Simulation summary

* Na2 S4 Sn1 Zr1 [P2/m]: OFR2 V/N 21.3 Å³ per atom
* Ga1 Lu1 N1 Y2 [P4/mmm]: PBEsol in-plane ρ$_0$ × λ (⊥ c) 21.56 10⁻¹⁶ Ω m², bulk resistivity × MFP, c direction 22.25 10⁻¹⁶ Ω m², Poisson's ratio (Hill) 0.205, polycrystalline longitudinal sound velocity 5.227 km s⁻¹, transverse elastic wave velocity in the polycrystal 3.184 km s⁻¹, Debye temperature (elastic) 385.3 K
* Ba1 Na1 Sb1 [P4/nmm]: r²SCAN average lattice thermal conductivity at 300 K 2.445 W/m·K, lattice thermal conductivity κ$_⊥$ (normal to c) at 300 K 2.725 W/m·K, lattice thermal conductivity in the c direction at 300 K 1.885 W/m·K, direction-averaged lattice contribution to the thermal conductivity at 300 K with every element isotopically pure 2.457 W/m·K
* Fe3 Hf2 Ru3 Sn3 Ti1 [Imm2], fixed Hf$_2$TiRu$_3$Fe$_3$Ge$_3$ cell: PBEsol (remark: without LO-TO splitting) highest-frequency Γ mode without LO–TO splitting 306 cm^-1